Calculated properties

Compound & Space group & Theory & Result \\
\hline
C14H28N2O12Zn & P-1 & r²SCAN+rVV10 & electron effective mass along a direction 18° from [01−1] 12 mₑ; electron effective mass along a direction 10° from [011] 35 mₑ \\
Ba2CaSnSe4 & P2/m & r²SCAN+rVV10 & b-axis electron effective mass 0.39 mₑ; electron effective mass along [101] 0.40 mₑ; electron effective mass along [10−1] 0.64 mₑ \\
Sn2VF6 & P-3m1 & r²SCAN+U & electron effective mass in the ab plane 0.63 mₑ; electron effective mass along the c axis 1.1 mₑ \\
Sr4GeAs4 & P42/nmc & r²SCAN+rVV10 & electron effective mass in the ab plane 0.45 mₑ; electron effective mass along the c axis 1.7 mₑ \\
Sr(BH4)2 & Pbcn & DFT-r2SCAN & electron effective mass along the c axis 0.99 mₑ; effective mass of electrons along the crystallographic a axis 1.2 mₑ; b-axis electron effective mass 1.3 mₑ \\
CsTlAs & C2/m & r²SCAN+rVV10 & conduction-band effective mass at 25° from the c axis 0.17 mₑ; b-axis electron effective mass 0.24 mₑ; electron effective mass along a direction 24° from [101] 0.46 mₑ \\
CdBeSe2 & Pmn2_1 & DFT-r2SCAN & b-axis electron effective mass 0.17 mₑ; electron effective mass along the c axis 0.21 mₑ; effective mass of electrons along the crystallographic a axis 0.23 mₑ \\
Zn2Pt3O8 & C2/m & DFT-r2SCAN & electron effective mass at 18° from the normal to the ab plane 0.54 mₑ; electron effective mass at 18° from the a axis 2.7 mₑ; b-axis electron effective mass 3.0 mₑ \\
RbLuGeSe3 & P2_1/m & r²SCAN+rVV10 & b-axis electron effective mass 0.15 mₑ; electron effective mass at 4° from the a axis 1.7 mₑ; electron effective mass at 4° from the normal to the ab plane 14 mₑ \\
KNaTcBr6 & P-31c & r²SCAN+rVV10 & electron effective mass in the ab plane 10 mₑ; electron effective mass along the c axis 18 mₑ \\
RbTlRe2O8 & P-3m1 & r²SCAN+rVV10 & electron effective mass in the ab plane 2.4 mₑ; electron effective mass along the c axis 2.2 mₑ \\
BaCaFe4O7 & Cc & r²SCAN+U & electron effective mass along the c axis 9.3 mₑ \\
IBrCl & P1 & r²SCAN+rVV10 & electron effective mass along a direction 6° from [01−1] 4.2 mₑ; electron effective mass along a direction 19° from [111] 9.7 mₑ; electron effective mass along a direction 32° from [1−10] 19 mₑ \\
KLiNpBr6 & P-31c & r²SCAN+rVV10 & electron effective mass in the ab plane 36 mₑ \\
Na2CdPaSe4 & P2/m & r²SCAN+rVV10 & electron eff. mass (9° off the (100) normal) 14 mₑ; b-axis electron effective mass 29 mₑ; conduction-band effective mass at 9° from the c axis 38 mₑ \\
BaY2ZnO5 & Pnma & DFT-r2SCAN & b-axis electron effective mass 0.84 mₑ; electron effective mass along the c axis 0.99 mₑ; effective mass of electrons along the crystallographic a axis 4.0 mₑ \\
C10H9Cl2N3Zn & P-1 & r²SCAN+rVV10 & electron effective mass along a direction 11° from [10−1] 3.6 mₑ; electron eff. mass (27° off the (100) normal) 17 mₑ; effective mass of electrons at an angle of 6° to the crystallographic b axis 33 mₑ \\
Rb3Pr2TbS6 & C2/m & r²SCAN+rVV10 & b-axis electron effective mass 0.51 mₑ; electron effective mass at 2° from the a axis 0.52 mₑ; electron effective mass at 2° from the normal to the ab plane 0.71 mₑ \\
CaBi4S7 & Cm & r²SCAN+rVV10 & b-axis electron effective mass 0.16 mₑ; effective mass of electrons along the crystallographic a axis 0.27 mₑ; effective electron mass along c* 48 mₑ \\
C11H8N4 & P21/m & r²SCAN+rVV10 & b-axis electron effective mass 0.74 mₑ; electron effective mass along a direction 25° from [10−1] 2.1 mₑ; electron effective mass along a direction 20° from [101] 2.7 mₑ \\
TmHfF7 & P2_1 & DFT-r2SCAN & b-axis electron effective mass 1.6 mₑ; effective mass of electrons along the crystallographic a axis 1.8 mₑ; effective electron mass along c* 29 mₑ \\
C15H21N2P & P-1 & r²SCAN+rVV10 & electron eff. mass (15° off the (100) normal) 4.2 mₑ; electron effective mass along a direction 24° from [1−1−1] 5.2 mₑ; electron effective mass along a direction 9° from [01−1] 9.7 mₑ \\
MgV2O2F6 & C2 & r²SCAN+U & b-axis electron effective mass 2.3 mₑ; conduction-band effective mass at 5° from the c axis 14 mₑ \\
BaLaSb2S6 & P2_1/c & r²SCAN+rVV10 & effective mass of electrons along the crystallographic a axis 0.27 mₑ; effective electron mass along c* 2.6 mₑ; b-axis electron effective mass 4.3 mₑ \\
CaMnInCl5 & C2/c & r²SCAN+U+rVV10 & electron effective mass at 19° from the normal to the ab plane 0.89 mₑ; electron effective mass at 19° from the a axis 1.9 mₑ; b-axis electron effective mass 6.0 mₑ \\
MgInGaS4 & I-4 & DFT-r2SCAN & electron effective mass in the ab plane 0.29 mₑ; electron effective mass along the c axis 0.31 mₑ \\
TeSe2O6 & R3 & r²SCAN+rVV10 & electron effective mass in the ab plane 0.54 mₑ; electron effective mass along the c axis 1.2 mₑ \\
Na3AsBr6 & P21/c & r²SCAN+rVV10 & b-axis electron effective mass 0.73 mₑ; electron eff. mass (14° off the (100) normal) 1.6 mₑ; conduction-band effective mass at 14° from the c axis 4.4 mₑ \\
Ba3YGa2O8 & C2/m & DFT-r2SCAN & electron effective mass along a direction 13° from [101] 1.6 mₑ; b-axis electron effective mass 6.3 mₑ; conduction-band effective mass at 21° from the c axis 9.8 mₑ \\
FePd3O6 & Cmmm & r²SCAN+U & effective mass of electrons along the crystallographic a axis 0.74 mₑ; b-axis electron effective mass 0.75 mₑ; electron effective mass along the c axis 1.6 mₑ \\
CsNaO & P4/nmm & r²SCAN+rVV10 & electron effective mass in the ab plane 0.38 mₑ; electron effective mass along the c axis 0.36 mₑ \\
Rb2Ni3F8 & C2/m & r²SCAN+U & b-axis electron effective mass 14 mₑ; electron effective mass along the c axis 15 mₑ \\